Simulation summary

PBE+D3 predicts that MgZnSiGeO6 (R3) has an energy of mixing ΔE_mix (reference states: MgZnGe2O6 and MgZnSi2O6, both in space group R3) of 4.784 meV per atom.